First-principles data

| Formula | Space group | Method | Volume [Å³/atom] |
|---|---|---|---|
| hexagonal Ba2CaBr3Cl3 | P-62m | r2SCAN+rVV10 | 28.7 |
| trigonal PtPo2 | P-3m1 | r2SCAN+rVV10 | 27.6 |
| cubic Sc2PdIn | Fm-3m | r2SCAN | 20.2 |
| KNaH2 | Fd-3m | rev-vdW-DF2 | 17.9 |